Q: What does r2SCAN+rVV10 give for the reaction NH2(surface) + HCl(g) → Cl(surface) + NH3(g) on NH2/NH-bearing a-Si3N4 in a rearranged geometry after 2.6 NH2 → Cl substitutions per nm² (1.16 nm² cell) (remark: not checked against measurements; its edge-sharing tetrahedra may be unusually reactive; one patch of a glass that a learned potential made)?
A: The mean differential reaction energy over the range from zero to this coverage is -0.43 eV and the mean reaction energy between 1.7 nm⁻² and this coverage is -0.30 eV.

Task: estimate the rev-vdW-DF2//r2SCAN+rVV10 result for the reaction 1/2 S2(g) → S(surface) on S-covered Ir(111) at a coverage of 11.8 S atoms/nm², starting from the clean surface (0.76 nm² cell) (remark: r2SCAN+rVV10 missed its lab check; a rebuilt layer, which a real surface needn't reach).
Answer: mean differential reaction energy over the range from zero to this coverage -1.78 eV and mean reaction energy between 7.9 nm⁻² and this coverage -0.53 eV